DFT results

[r2SCAN+rVV10] RbK₂PaI₈ in P2/m: E_f = -1.31 eV/atom
[r2SCAN] V4AlSn in P4/mmm: ρ × λ (worst axis) = 92.8 ×10⁻¹⁶ Ω m²
[r2SCAN shifted to the HSE06 gap] Rb₂Pd₃ZrS₆ in Fmmm: calculated offset of the absorption onset above the band gap = 0.51 eV, direct-transition absorption onset at α = 10 × 10⁴ cm⁻¹ = 2.84 eV, direct absorption coefficient at 589 nm = 0.00 per μm, maximum theoretical PV efficiency for a 0.5-micrometer-thick absorber (direct absorption only) = 8.1 %
[r2SCAN] Mn2FeNi in I-4m2: imaginary dielectric function ε_2 (interband only) at 3 eV = 24, imaginary dielectric function ε_2 (interband only) at 5 eV = 7.1
[r2SCAN] zinc selenide in R3m: DOS effective mass m_d* of the conduction band = 0.13 mₑ, conduction-band effective DOS at room temperature = 1.2e+18 cm^-3, energy separation to the next conduction band = 0.95 eV, hole mass = 0.87 mₑ, m*_DOS,h = 1.6 mₑ, valence band effective density of states N_v at room temperature = 4.9e+19 cm^-3; vs experiment: ZnSe (F-43m): hole mass 0.6 m_e (density-of-states)
[r2SCAN] Mg₅AuIn in P4/mmm: shear modulus = 31.1 GPa, Young's modulus (Y) = 78.0 GPa, Poisson's coefficient ν = 0.25, mass density = 4.75 g cm⁻³, bulk modulus B = 52.9 GPa, universal anisotropy factor A_U = 0.84
[r2SCAN] TiV₂P in Cmcm: wavelength of the reflectance dip = 430 nm, dip reflectance = 51 %
[r2SCAN] TaAu₃ in P6̄m2: E_f = -0.01 eV/atom
[r2SCAN] Sc₃Mg₂Pd in Cmmm: real part ε_1 of the complex permittivity for 633 nm light = -5.1, dielectric loss factor ε″ at 633 nm wavelength = 15
[r2SCAN] Li₄Cu₃AcF₁₂ in Im3̄: magnetic moment = 0.10 μ_B/atom
[r2SCAN] AgGa6Al in P-1: ħω_p = 6.62 eV, root mean square (RMS) electron velocity on the Fermi surface = 9.69 ×10⁵ m/s, ρλ = 11.7 ×10⁻¹⁶ Ω m², lowest free-carrier plasma energy = 5.65 eV, maximum Drude plasma frequency = 7.15 eV, electrical resistivity times electron mean free path (ρ·λ) for transport along the best axis = 10.4 ×10⁻¹⁶ Ω m²
[r2SCAN] Li₄SBr₂ in P4₁22: S 3p orbital occupancy per atom = 5.5, centre of gravity of the occupied S 3p states with respect to the top of the valence band = -0.70 eV, Br 4p orbital occupancy per atom = 5.7, centre of gravity of the occupied Br 4p states with respect to the top of the valence band = -2.48 eV
[r2SCAN+U] Gd₅Mo₂O₁₂ in P1: elastic constant C11 = 203 GPa, elastic constant C12 = 91.3 GPa, elastic constant C13 = 115 GPa, elastic constant C22 = 278 GPa, elastic constant C23 = 123 GPa, elastic constant C33 = 257 GPa
[r2SCAN] TaCo3B2 in P6/mmm: real part ε_1 of the complex permittivity for 633 nm light = -4.1, dielectric loss factor ε″ at 633 nm wavelength = 22
[r2SCAN+U] Ba3MnTi2O9 in P63mc: E_f = -3.13 eV/atom
[r2SCAN+rVV10] HgAsS2 in C2: E_f = -0.15 eV/atom
[r2SCAN] Ag8Zn2In in C2/m: elastic constant C46 = -0.1 GPa
[r2SCAN] Ra₂EuWO₆ in Fm3̄m: local magnetic moment on Eu = 6.45 μ_B, local magnetic moment on W = 0.14 μ_B
[r2SCAN] Sc3Ni8Cu in R3m: unscreened Drude plasma energy = 3.31 eV, lowest plasmon energy ħω_pl = 10.07 eV, LSPR quality factor −ε′/ε″ (λ = 633 nm) = 0.51, fraction of incident sunlight absorbed by an opaque specimen = 36 %, luminous transmittance T_lum for a 10 nm thin film = 24 %, spectral width of the indefinite-permittivity range = 0.00 eV
[HSE06] K2U(PO4)2 in P-3: max. abs. magnetic moment per U atom (within atomic spheres) = 1.71 μ_B
[r2SCAN] Rb₆Si₁₀O₂₃ in P6̄2m: average Bader charge of Rb = 0.90 e, average Bader charge of Si = 3.34 e, average Bader charge of O = -1.69 e
[r2SCAN+rVV10 shifted to the HSE06 gap] LiCuGeS₃ in P2₁/m: calculated offset of the absorption onset above the band gap = 0.01 eV, direct-transition absorption onset at α = 10 × 10⁴ cm⁻¹ = 3.15 eV, direct absorption coefficient at 589 nm = 4.2 per μm, maximum theoretical PV efficiency for a 0.5-micrometer-thick absorber (direct absorption only) = 27.2 %
[r2SCAN] Pd4Au3Sb in I4/mmm: R(450 nm) = 54 %, R(550 nm) = 59 %, R(633 nm) = 59 %, R(650 nm) = 60 %
[r2SCAN] In₃Ga in Imm2: E_f = 0.07 eV/atom